GGA-PBE predicts that Fe3Cr2O7F7 [P-1] has a formation energy of -1.86 eV atom⁻¹. GGA-PBE gives NbNi4Ga3 [P4/mmm] a ρ_calc of 8.55 g/cm³, a cohesive energy per atom of 4.56 eV atom⁻¹ and a DOS(EF) of 0.55 per eV per atom. HSE gives K2CuFeF6 [Fm-3m] a calculated Eg^dir of 1.37 eV. HSE predicts that beta-Ga2Se3 [Cc] has a calculated Eg^dir of 2.14 eV. When it is measured, the band gap is 1.98 eV (β, 300 K, electrical). r²SCAN gives CsK2RuO4 [P-1] a magnetic moment of 0.00 μ_B/atom. r²SCAN predicts that Cs2HgInBr6 [Fm-3m] has a ρ_calc of 4.91 g/cm³, a formation energy ΔEcp relative to the most competing phases of 45 meV/atom, a cohesive energy per atom of 2.55 eV atom⁻¹ and a DOS(EF) of 0.12 per eV per atom. GGA-PBE gives TiO2-II [Pbcn] a ρ_calc of 4.22 g/cm³, a formation energy ΔEcp relative to the most competing phases of 33 meV/atom and a cohesive energy per atom of 6.86 eV atom⁻¹. Experiment gives it a density of 4.329 g/cm³ (TiO2 II (α-PbO2 type)). Experiment gives TiO2 (phase not stated) a cohesive energy of 1916 kJ/mol (atomization enthalpy from thermochemical formation enthalpies). r²SCAN gives Ni3Al7 [Im-3m] a formation energy of -0.45 eV atom⁻¹.